Computed values

HISS gives tetragonal Mg2PdSn2 (space group I41/amd) a DOS near E_F (about ±0.2 eV) of 0.173 states/eV per atom.
DFT-r2SCAN gives tetragonal CuAu5Sn4 (space group I4) a DOS near E_F (about ±0.2 eV) of 0.404 states/eV per atom.
r2SCAN+rVV10 gives trigonal Sr2Ni3 (space group P-3m1) a DOS near E_F (about ±0.2 eV) of 0.804 states/eV per atom.
DFT-r2SCAN predicts that the tetragonal Zr2Ti2VN5(110) surface (space group I4mm) (8.7 Å film) has a DOS near E_F (about ±0.2 eV) of 0.380 states/eV per atom.
r2SCAN+rVV10 predicts that tetragonal V3Fe2 (space group P4/mmm) (remark: doubtful) has a DOS near E_F (about ±0.2 eV) of 0.789 states/eV per atom, a spin polarization around the Fermi energy of 20.68 % and a maximum local spin moment of 2.526 μ_B.
optB88-vdW predicts that the (110) surface of Ba3LaAg4 (space group P4/mmm) (8.3 Å film) has a DOS near E_F (about ±0.2 eV) of 0.974 states/eV per atom.
DFT-PBEsol predicts that LaRu2Si2N (space group I4/mmm) has a DOS near E_F (about ±0.2 eV) of 0.294 states/eV per atom.
rVV10 predicts that a freestanding sheet of rhombohedral Zr3VS8 (space group R-3m) (1 layer) has a DOS near E_F (about ±0.2 eV) of 0.405 states/eV per atom, a spin polarization around the Fermi energy of 99.57 % and a maximum local spin moment of 1.015 μ_B.
DFT-PBEsol gives rhombohedral Li2SrAg2P2 (space group R-3m) a DOS near E_F (about ±0.2 eV) of 0.133 states/eV per atom, a G_Hill of 36.72 GPa, a Hill-averaged Young's modulus of 91.96 GPa, a c11 of 145.6 GPa, a c12 of 52.27 GPa and a c13 of 21.22 GPa.
BLYP predicts that a thin film exposing the (001) face of VP4 (about 8 Å thick, with As for the outermost P) (remark: doubtful: this method may have relaxed the cell to another structure than the given one) has a DOS near E_F (about ±0.2 eV) of 0.559 states/eV per atom.
DFT-HSE06 predicts that the monoclinic Y5S6(010) surface (space group C2/m) (5.8 Å film) has a DOS near E_F (about ±0.2 eV) of 0.318 states/eV per atom.
BEEF-vdW gives the monoclinic Zr2Ni7(001) surface (space group C2/m) (17.9 Å film) a DOS near E_F (about ±0.2 eV) of 0.976 states/eV per atom.
TM gives orthorhombic BaPdZn2 (space group Cmcm) a DOS near E_F (about ±0.2 eV) of 0.492 states/eV per atom.
DFT-HSE06 gives the (001) surface of FePdSb4 (space group P21/c) (9.6 Å film) a DOS near E_F (about ±0.2 eV) of 0.272 states/eV per atom.
DFT-HSE06 predicts that rhombohedral In3Se (space group R-3m) has a DOS near E_F (about ±0.2 eV) of 0.320 states/eV per atom and an average electron speed at the Fermi level of 10.25 10⁵ m/s.
DFT (LDA) gives a thin film exposing the (100) face of SrMgPd (about 8 Å thick) a DOS near E_F (about ±0.2 eV) of 0.402 states/eV per atom.
DFT (LDA) gives a thin film exposing the (010) face of WPt3Ni (about 14 Å thick (on the ordered crystal's own axes), with Pd for the outermost Pt) a DOS near E_F (about ±0.2 eV) of 0.808 states/eV per atom.
DFT-HSE06 gives the hexagonal CoNiCu2(11-20) surface (space group P-6m2) (7.4 Å film) (remark: doubtful: the cells may be in different spin or electronic states, so their differences needn't come from the stated change) a DOS near E_F (about ±0.2 eV) of 0.267 states/eV per atom, a spin polarization around the Fermi energy of 5.37 % and a maximum local spin moment of 2.189 μ_B.
BEEF-vdW predicts that a thin film exposing the (110) face of Ta2W (about 9 Å thick ({611} on the underlying cubic axes), with Mo for the outermost W) has a DOS near E_F (about ±0.2 eV) of 1.030 states/eV per atom.
HISS gives the hexagonal La6ZnBi2(10-10) surface (space group P-62m) (7.5 Å film) a DOS near E_F (about ±0.2 eV) of 1.311 states/eV per atom.
LDA (VWN) predicts that the tetragonal HfPd2Au(110) surface (space group P4/mmm) (12.1 Å film) has a DOS near E_F (about ±0.2 eV) of 0.413 states/eV per atom.
DFT-r2SCAN gives the orthorhombic SrMgAu(001) surface (space group Pnma) (13.4 Å film) (remark: doubtful) a DOS near E_F (about ±0.2 eV) of 0.608 states/eV per atom.
DFT (LDA) predicts that the hexagonal Ir3Rh(0001) surface (space group P63/mmc) (6.6 Å film) has a DOS near E_F (about ±0.2 eV) of 1.776 states/eV per atom.
DFT-PBEsol predicts that the tetragonal HfPd5In4(101) surface (space group P4/mmm) (9.7 Å film) has a DOS near E_F (about ±0.2 eV) of 0.524 states/eV per atom.